Q: What does AM05 give for arsenic incorporated on the phosphorus sublattice (As_P) (site 2 of 2) in rhombohedral ZrP (R3m, #160) (1 in every 14 substituted)?
A: The density of states within about 0.4 eV of the Fermi level is 0.302 states/eV per atom.